Formula; Space group; Case; Functional; Formation energy in the 0 charge state with the Fermi level at the valence band maximum [eV]
orthorhombic Sr2GeO4; Pna2_1; As_Ge center, site 4a at 0.02 0.27 0.65, in the growth that favours it most; r2SCAN with HSE06 band edges; 1.42
ZnInAlO4; Cmcm; Gd on In's site, in the growth that favours it most; r2SCAN with HSE06 band edges; 0.45